Computed values

We ran MACE-MPA-0 (machine-learned potential) on Ru7Ir [Fmm2] and found that its average volume per atom is 14 Å³ per atom.